DFT results

HfTi3O8 [C2/m], +3% biaxial strain in the (100) plane by r2SCAN+rVV10 -> calculated E_gap 2.2 eV
w-AlN, -1% uniaxial deformation along [0001] by GGA-PBE -> calculated E_gap 4.0 eV [experiment: unstrained AlN (adamantine, P63mc): band gap = 6.2 eV (300 K)]
ordered W0.5Mo0.5Se2, nanosheet, +1% in-plane biaxial strain by PBE0@PBE -> calculated E_gap 2.5 eV
C1 Hf4 P4 [I4/mmm], under biaxial strain of -3.6% in the (001) plane, other dimensions fixed by GGA-PBEsol -> total energy per atom referenced to zero strain 54.23 meV atom⁻¹, mean in-plane stress σ_∥ (positive = tensile) -10.94 GPa
Ca3SnI8 [P3m1], on the lattice of Pb3SnI8 by optB88-vdW -> calculated min. direct gap 2.292 eV
Pt3Cd3Sn2 [Pm] by PET-OMat-S (machine-learned potential) -> E_f -0.3 eV atom⁻¹
C15 MgCu2, at 10 gigapascals by GGA-PBEsol (remark: without LO-TO splitting) -> highest optical phonon frequency at Γ 369 cm^-1
Pt1 Te1 [R-3m], biaxial ε_∥ = +1.5%, (0001) plane by rev-vdW-DF2 -> unit-cell edge length a 4.045 Å, cell length c 19.82 Å, density ρ 11.45 g/cm³, average nearest-neighbor distance 2.635 Å, distance from tellurium to the closest atom in its first coordination shell 2.635 Å, longest Te–neighbour distance in the first coordination sphere 2.635 Å [experiment: unstrained Pt1 Te1 (ZrCl type, R-3m): a = 3.963, c = 19.983 Å (monoclinic structure described in idealised rhombohedral symmetry, hexagonal axes)]
F8 Hg2 K1 Sc1 [Cm] by WC -> orientationally averaged effective hole mass (harmonic average) 2.748 m_e
Zr3AlN [Pm-3m] by GGA-PBEsol -> E_f -1.0 eV atom⁻¹
Hf2 O8 Pb1 Si1 [Pm], fixed TiHf2SiO8 cell by r²SCAN -> average nearest-neighbor distance 1.918 Å, average nearest-neighbor distance at the 6-coordinate Pb site 2.101 Å
Cd1 S1 [P3_121], fixed HgS cell by GGA-PBEsol (remark: doubtful: the gap is so narrow that the bands may be crossed or inverted) -> calculated E_gap 0.1 eV [experiment: unstrained Cd1 S1 (phase not stated): band gap = 2.42 eV (direct, bulk)]